Calculated properties

r2SCAN predicts that ZnAl5Sr4 (Amm2, #38) has a formation energy of -0.24 eV/atom.